Calculations on CsTaI3 (P63/mmc) with mBEEF (remark: doubtful: it includes the strain energy of another functional's geometry) yield an enthalpy of formation of -0.72 eV per atom.
Calculations on Ag7Cu (Pmmm) with PET-OMAD-S (machine-learned potential) yield an enthalpy of formation of 0.04 eV per atom.
With r2SCAN, we obtain for Hf4C3O (R-3m) an enthalpy of formation of -1.54 eV per atom.
Calculations on VSiC2 (P3m1) with AM05 (remark: doubtful: it includes the strain energy of another functional's geometry) yield an enthalpy of formation of 0.08 eV per atom.
Calculations on Li3ReH6 (Fm-3m) with SCAN+rVV10 yield an enthalpy of formation of -0.12 eV per atom.
Calculations on LaOsAl4 (Pmma) with PBEsol yield an enthalpy of formation of -0.50 eV per atom.
Calculations on Ag2HgSiOTe3 (Cm) with HSE06 yield an enthalpy of formation of -0.44 eV per atom.
With r2SCAN, we obtain for Pt5Cu2Ni (R-3m) (remark: doubtful: it includes the strain energy of another functional's geometry) an enthalpy of formation of -0.03 eV per atom.
With LDA, we obtain for ZrS2I2 (P-1) (remark: doubtful: it includes the strain energy of another functional's geometry) an enthalpy of formation of -1.39 eV per atom.
Calculations on MnFe2PtNi2 (P2/m) with GAM (remark: doubtful: it includes the strain energy of another functional's geometry) yield an enthalpy of formation of -0.10 eV per atom.
With LAK, we obtain for InB3N2Sb2 (Pmm2) (remark: doubtful: it includes the strain energy of another functional's geometry) an enthalpy of formation of 0.86 eV per atom.
Calculations on HgMg2S2Te (P3m1) with vdW-DF3-opt1 yield an enthalpy of formation of -0.93 eV per atom.
With N12, we obtain for CaCuO2 (Cmmm) an enthalpy of formation of -1.66 eV per atom.
With PET-OMAD-S (machine-learned potential), we obtain for Y2ZnSnN4 (Pm) an enthalpy of formation of -0.78 eV per atom.
Calculations on AsAlNSb (P3m1) with RPA@r²SCAN yield an enthalpy of formation of 0.39 eV per atom.
With PBE, we obtain for V5B2C2 (P63/mmc) an enthalpy of formation of -0.30 eV per atom.
With optB88-vdW, we obtain for AgCd2GaTe4 (Pm) (remark: doubtful: it includes the strain energy of another functional's geometry) an enthalpy of formation of -0.27 eV per atom.
Calculations on Ca3GeO5 (P-43m) with r2SCAN yield an enthalpy of formation of -2.79 eV per atom.
With LDA, we obtain for W2CrTe4Se2 (P3m1) (spins ferromagnetic) (remark: doubtful: it includes the strain energy of another functional's geometry) an enthalpy of formation of -0.13 eV per atom.
With MS-PBEl, we obtain for Lu3HfN4 (Cmmm) an enthalpy of formation of -1.75 eV per atom.
With PET-MAD-S 1.6 (machine-learned potential), we obtain for SrCd2N2 (P-3m1) an enthalpy of formation of -0.16 eV per atom.
With HSE06, we obtain for CrPt4CoP (P4/mmm) (remark: doubtful: it includes the strain energy of another functional's geometry) an enthalpy of formation of -0.51 eV per atom.
With r2SCAN, we obtain for K2GeBr3Cl2I (Cm) (remark: doubtful: it includes the strain energy of another functional's geometry) an enthalpy of formation of -1.36 eV per atom.
With rev-vdW-DF2, we obtain for Cr2Ga2S5 (P63/mmc) an enthalpy of formation of -0.67 eV per atom.
Calculations on NaSrHfNbO6 (F-43m) with r2SCAN yield an enthalpy of formation of -3.25 eV per atom.
Calculations on Ni2SnSb (P-6m2) with RPA@r²SCAN yield an enthalpy of formation of -0.30 eV per atom.
Calculations on Ga5Sn3 (P4/mmm) with r2SCAN yield an enthalpy of formation of 0.21 eV per atom.
Calculations on Sb4TeSe3Cl4 (P3m1) with r²SCAN+D3(BJ) yield an enthalpy of formation of -0.59 eV per atom.
With PBEsol, we obtain for Cd3SnS2Se2 (Pmm2) an enthalpy of formation of -0.49 eV per atom.
Calculations on SrWF6 (Fm-3m) (started as I4/m) with PBEsol yield an enthalpy of formation of -2.86 eV per atom.
Calculations on Cd5MgS5Se (Cm) with PBEsol yield an enthalpy of formation of -0.73 eV per atom.
Calculations on In6AlP5Sb2 (R3m) with r2SCAN yield an enthalpy of formation of -0.29 eV per atom.